Simulation summary

## HgAl2SiO6 in C2, No. 5
r2SCAN, under hydrostatic pressure results
hydrostatic bulk modulus: 135 GPa

## CoAlO3 in R32
r2SCAN, under hydrostatic pressure results
hydrostatic bulk modulus: 267 GPa

## ZnBeAlPN4 in I-4, No. 82
r2SCAN, under hydrostatic pressure results
hydrostatic bulk modulus: 215 GPa

## CuBe3AlO5 in R3m, No. 160
r2SCAN, under hydrostatic pressure results
hydrostatic bulk modulus: 208 GPa

## Ba2CuTeO6 in I4/mmm
r2SCAN+U, under hydrostatic pressure results
hydrostatic bulk modulus: 114 GPa